[r2SCAN+U] Fe₂Cr₂O₃F₆ (space group R-3c): magnetization M = 0.00 μ_B/atom
[r2SCAN] LaHfO₂N (space group Ima2): magnetization M = 0.00 μ_B/atom
[r2SCAN+rVV10] Li₃PdGe (lithium palladium germanide) (space group P6₃mc): magnetization M = 0.00 μ_B/atom
[r2SCAN+rVV10] LiTm(TeO3)2 (space group R3) (remark: 4f moments left out): magnetization M = 0.00 μ_B/atom